First-principles data

Q: What does HSE06 give for the (10-10) face of hexagonal caesium magnesium bromide (CsMgBr3) in No. 194 (13.1 Å thick layer)?
A: The calculated minimum direct band gap is 5.342 eV.